First-principles data

- portlandite CaH₂O₂, neutral O vacancy (V_O), simulation box of 45 atoms: DFT (LDA) theoretical widest gap near the Fermi level 3.828 eV, theoretical gap between filled and empty levels 3.828 eV
- As₃Ga₂In (P-4m2, No. 115), neutral native Ga interstitial (Gaᵢ), simulation box of 24 atoms: DFT-PBEsol theoretical gap between filled and empty levels 0.000 eV
- GeO₈Zr₃ (I-42m, No. 121), Sr incorporated on the Zr sublattice (Sr_Zr) (8-fold site), sublattice concentration 1/6: DFT (r2SCAN) lattice constant a 5.069 Å, lattice constant c 10.96 Å, mean distance from the doped site to its 8 nearest neighbours 2.474 Å, change in volume per atom 6.745 %
- BiSc₅Te₄ (Immm, No. 71), neutral Bi-on-Sc antisite (Bi_Sc) (site 2 of 3), simulation box of 30 atoms: hybrid DFT (HSE06) density of states within about 0.4 eV of the Fermi level 0.529 states/eV per atom